First-principles data

Calculations on a free-standing (100) slab of monoclinic (P21/c) HfO2 with 6 cation layers (1×2 cell, bare) with r2SCAN+rVV10 (remark: not checked against measurements) yield a surface energy (mean of both faces) of 2.2 J/m², an energy relative to the bulk monoclinic (P21/c) phase of 623.0 meV per cation and a magnitude of the difference between its faces' vacuum levels of 0.00 eV. Calculations on a free-standing (111) film of 5 cation layers cut from non-polar orthorhombic (Pbcn) ZrO2 (indexed on a 5.0 × 5.6 × 5.2 Å cell, with 2 × (O replaced by NH) on each face per 48 Å² cell) with PBEsol on r2SCAN+rVV10 geometries (remark: not checked against measurements; the Pbcn crystal isn't quite a minimum; it may have no barrier to the lower form; only metastable) yield a surface energy (mean of both faces, relative to the crystal and free NH3 and H2O at 0 K) of 2.0 J/m², an energy relative to the bulk monoclinic (P21/c) phase and free NH3 and H2O at 0 K of 759.5 meV per cation and an energy change from the bare film (per O replaced by NH, taking up NH3 and giving off H2O, negative if favorable) of 1.134 eV. With LDA on r2SCAN+rVV10 geometries, we obtain for a free-standing (111) film of 5 cation layers cut from monoclinic (P21/c) Hf0.5Zr0.5O2 (Hf and Zr in alternate planes, with 6 H2O taken up on each face per 49 Å² cell) (remark: the same calculation in r2SCAN+rVV10 missed its lab check) a surface energy (mean of both faces, relative to the crystal and free H2O at 0 K) of -1.3 J/m² and an energy change from the bare film (per H2O taken up, negative if favorable) of -1.447 eV.